Simulation summary

amorphous InGaZnO4 with a low mass density of 5.53 g cm⁻³, In atom (with a share of the trapped electrons; neighbours O at 2.14, 2.18, 2.18 and 2.59 Å; nearest metal Zn at 2.64 Å; 2.88 Å from the defect) at an O vacancy holding one H (charge -1; as H on metal; the missing O was bonded to 1 Ga and 2 Zn; nearest metals Ga at 1.8 Å, Zn at 2.1 Å, Zn at 2.6 Å, In at 2.9 Å and Ga at 3.1 Å) by LAK on r2SCAN geometries (remark: such values missed their lab check, which had only other elements; a learned potential made the glass; the structure isn't a minimum in HSE06; it may ionize in a larger cell; metals trap two of the electrons, and in HSE06 such forms are almost never as stable as charge +1; includes a lasting rearrangement of the glass) → quadrupole coupling C_Q of ¹¹⁵In -345 MHz, field-gradient asymmetry η 0.52